Computed values

Formula & Theory & Interatomic distance from tantalum to the bromine atom of the leaving ligand in the reactant [Å] & Σ(Wiberg-Mayer bond orders) to the leaving ligand & k_rel (relaxed force constant) of the bond undergoing dissociation [N/m] & Total Bader charge of the departing ligand in the reactant complex [e] & Electronic bond dissociation energy without fragment relaxation [kJ mol⁻¹] \\
\hline
gas-phase reaction TaBr4 → TaBr3 + Br & PBE0-D3(BJ) & 2.410 & 1.10 & 237 & -0.50 & 423 \\